Simulation summary

| formula | system | functional | remark | result |
|---|---|---|---|---|
| amorphous In-Ga-Zn oxide (In:Ga:Zn = 2:1:2) | In atom (neighbours O at 2.16, 2.16, 2.16 and 2.19 Å; H at 1.96 and 2.18 Å; nearest metal Zn at 3.04 Å; 1.96 Å from the defect) at an O vacancy holding two H (charge +1; as two H on metals; the missing O was bonded to 3 In and 1 Zn; nearest metals In at 2.0 Å, Zn at 2.1 Å, In at 2.3 Å, In at 2.5 Å and Zn at 3.6 Å) | HSE06 on r2SCAN geometries | a learned potential made the glass; the structure isn't a minimum in HSE06; this form is never the stable one in HSE06 | net s spin on the atom (in its PAW sphere) -0.010 electrons; net p spin on the atom (in its PAW sphere) -0.003 electrons; net d spin on the atom (in its PAW sphere) 0.010 electrons |
| antipolar orthorhombic (Pbca) ZrO2 with Si on 6.25% of the cation sites | clamped to the polar phase's (001) plane at -3% biaxial strain, in its own lowest orientation, one quasi-random Zr30Si2O64 cell | GGA-PBEsol | not checked against measurements | energy relative to the polar Pca21 film -22.0 meV per formula unit |
| amorphous In-Zn mixed oxide with a molar In-to-Zn ratio of 1:1 | Zn atom (bonded to 4 O; 2.75 Å from the defect) at interstitial H (charge +1; as a hydroxyl; nearest metals Zn at 2.3 Å, Zn at 2.5 Å, In at 2.7 Å, Zn at 2.7 Å and In at 2.9 Å) | r2SCAN meta-GGA | not checked against measurements; a learned potential made the glass; includes a lasting rearrangement of the glass; without the cell's charged background, about 0.2 eV higher per unit of positive charge; with the core hole its sign may differ | initial-state Zn 1s binding-energy shift (relative to its element's mean in the defect-free film) 0.16 eV; initial-state Zn 1s binding-energy shift (relative to the same atom without the defect) -0.02 eV |
| dissociation of adsorbed Ru(PF3) into Ru* and PF3* on Ru(0001) | - | harmonic transition-state theory on r2SCAN+rVV10//rev-vdW-DF2 | the same calculation in rev-vdW-DF2 missed its lab check on barriers | log10 of the backward rate constant in s⁻¹ (300 °C, per site at unit coverages) 8.2 |
| clean (110) surface of In0.5Ga0.5As | reaction PH3(g) → PH2* + H* (dissociative adsorption; PH2 goes to the Ga atom and H to the As atom) at two bonded surface atoms (bare Ga and bare As), surface cell area 1.46 nm² | r2SCAN+rVV10 | one random arrangement of the alloy | length of the new P-Ga bond in the product 2.34 Å; length of the new H-As bond in the product 1.51 Å |
| the gas-phase dissociation TiCl(OH)2 → TiCl(OH) + OH | - | r2SCAN-D4//ωB97X-D3(BJ) | not checked against measurements | bond dissociation energy at 0 K 5.08 eV |
| reaction Ir(cod)(Cp)* → Ir(cod)* + (Cp)* on Ir(111) | cod: 1,5-cyclooctadiene | RPBE//rev-vdW-DF2 | the saddle is mainly another motion than the bond's breaking | energy of the transition state relative to the gas-phase reactant 1.75 eV |
| a-InGaZnO4 at a low density of 5.24 g/cm³ | Zn atom (bonded to 3 O; to 4 O without the defect; 3.02 Å from the defect) at an O vacancy (charge 0; the missing O was bonded to 1 In, 1 Ga and 1 Zn; nearest metals Ga at 1.5 Å, In at 1.9 Å, Zn at 3.0 Å, Zn at 3.4 Å and Zn at 3.7 Å) | LAK on r2SCAN geometries | such values missed their lab check; a learned potential made the glass | quadrupole coupling C_Q of ⁶⁷Zn 48.7 MHz |
| amorphous indium gallium zinc oxide with an atomic ratio of In:Ga:Zn = 2:1:3 | In atom (neighbours O at 2.10, 2.14, 2.17, 2.21, 2.29 and 2.51 Å; nearest metal Zn at 2.90 Å; 2.34 Å from the defect) at interstitial H (charge +1; as a hydroxyl; nearest metals Zn at 2.3 Å, In at 2.3 Å, Zn at 2.4 Å, Ga at 2.7 Å and Zn at 3.0 Å) | r2SCAN meta-GGA | not checked against measurements; a learned potential made the glass; without the cell's charged background, about 0.2 eV higher per unit of positive charge; with the core hole its sign may differ | initial-state In 1s binding-energy shift (relative to its element's mean in the defect-free film) 0.40 eV; initial-state In 1s binding-energy shift (relative to the same atom without the defect) 0.39 eV |
| gaseous SnH(NMe2)2 | name: bis(dimethylamido)hydridotin | binary-encounter-Bethe (BEB) theory on Hartree-Fock orbitals with an ωB97M-V threshold | not checked against measurements; its ionization threshold is unsure | total electron-impact ionization cross section at 50 eV 18.9 Å²; total electron-impact ionization cross section at 70 eV 19.9 Å²; total electron-impact ionization cross section at 100 eV 19.2 Å²; total electron-impact ionization cross section at 200 eV 15.0 Å²; total electron-impact ionization cross section at 500 eV 8.73 Å²; total electron-impact ionization cross section at 1000 eV 5.26 Å² |
| reaction 3 PtSi(s) + Pt(CH3)2(CO)2(g) → 2 Pt2Si(s) + SiO2(s) + 5/2 C(s) + 3/2 CH4(g) | - | RPBE//rev-vdW-DF2 | this method missed its lab check, putting depositions too far uphill | electronic reaction energy -6.41 eV; reaction free energy with each gas at 1 bar (200 °C) -5.91 eV; reaction free energy with each gas at 1 bar (300 °C) -5.82 eV; reaction free energy with each gas at 1 bar (400 °C) -5.71 eV |
| α-cristobalite SiO2(101) with 4.9 Q3 silanols per nm² | etch step (*O)2Si(OH)2 + H2O(g) + H2O(g) → (*O)Si(OH)3 + *OH + H2O(g) (H2O breaking the Si-O back bond, with a second H2O as the proton's relay; once the site has reacted with 1 H2O), surface unit cell of 1.63 nm² | ωB97M-V//r2SCAN+rVV10 | r2SCAN+rVV10 missed its lab check on barriers; a higher saddle may lie on the way | activation barrier (from the adsorbed state) 1.33 eV; transition-state energy (relative to the separated reactants) 0.06 eV; reverse barrier (from the adsorbed products) 0.79 eV |
| amorphous In-Ga mixed oxide with a molar In-to-Ga ratio of 1:1 | In atom (bonded to 5 O; 3.51 Å from the defect) at interstitial H (charge -1; as H on metal; nearest metals In at 1.7 Å, In at 2.0 Å, Ga at 3.2 Å, Ga at 3.5 Å and In at 3.5 Å) | LAK on r2SCAN geometries | such values missed their lab check, which had only other elements; a learned potential made the glass; usually not the lowest form at this charge; includes a lasting rearrangement of the glass | quadrupole coupling C_Q of ¹¹⁵In 241 MHz |
| initially bare bixbyite In2O3(111), after replacing 5.1 O per nm² by 2 Br each | reaction O(surface) + 2 HBr(g) → 2 Br(surface) + H2O(g), 1.78 nm² cell | RPBE//r2SCAN+rVV10 | not checked against measurements; a rebuilt layer, which a real surface needn't reach | mean reaction energy (from zero up to this coverage) -1.46 eV; mean reaction energy (from 3.4 per nm² up to this coverage) -1.00 eV |
| N–O bond scission of NO* to N* + O* over the Al termination of Al3Ti(110) | - | harmonic transition-state theory on RPBE//rev-vdW-DF2 | - | log10 of the forward rate constant in s⁻¹ (200 °C) 12.4; log10 of the forward rate constant in s⁻¹ (300 °C) 12.6; log10 of the forward rate constant in s⁻¹ (400 °C) 12.7; log10 of the backward rate constant in s⁻¹ (300 °C, per site at unit coverages) -17.7 |
| a vacancy of Pb at the head-to-tail 90° domain wall on (101) in tetragonal PbTiO3 | charge -2, defect at (0, 0, 0) of the non-polar parent's cell, one defect per 89 Å² of wall | r2SCAN on r2SCAN+rVV10 geometries | not checked against measurements; the periodic cell distorts the wall's potential step; uncorrected for its images' field, which can attract the wall | binding energy to the wall (positive if they attract) 0.092 eV; size of its energy difference between the two domains 0.002 eV |